1. fluorinated α-Al2O3(0001), with 5.1 terminal F and 5.1 bridging F per nm², surface Al atom (bonded to 5 O and F; 3.2 Å below the surface's top heavy atom; one of 14 alike): HSE06 ΔSCF on r2SCAN+rVV10 geometries (remark: its lab check passed, but had no case like this) Al 2p3/2 chemical shift referenced to the substrate's own Al 2p3/2 line -0.14 eV